Computed values

zincblende indium monoarsenide [F-43m, no. 216], cobalt in an interstitial position (Co_i), chemical potentials referenced to the elemental phases
functional: rev-vdW-DF2 with HSE06 band edges
remark: a lower state may be missing; not checked against measurements
formation energy with Fermi level in mid gap: 1.87 eV
most stable charge with Fermi level in mid gap: 2 e

bixbyite lanthanum sesquioxide, hydrogen replacing oxygen (H_O), chemical potentials referenced to the elemental phases
functional: r2SCAN with HSE06 band edges
remark: not checked against measurements
formation energy with Fermi level in mid gap: 3.70 eV
most stable charge with Fermi level in mid gap: 1 e

indium monoantimonide-I, bromine replacing antimony (Br_Sb), chemical potentials referenced to the elemental phases
functional: DFT-HSE06
remark: an unsure finite-size correction; not checked against measurements
formation energy with Fermi level in mid gap: -0.12 eV
most stable charge with Fermi level in mid gap: 2 e
formation energy with Fermi level at valence band top (charge +2): -0.48 eV

ordered Mg0.25Zn0.75Se [P-43m, no. 215], silver in an interstitial position (Ag_i), chemically ordered alloy, elemental reservoirs (Δμ_i = 0 for all species)
functional: rev-vdW-DF2 with HSE06 band edges
remark: a lower state may be missing; not checked against measurements
formation energy with Fermi level in mid gap: 1.43 eV
most stable charge with Fermi level in mid gap: 1 e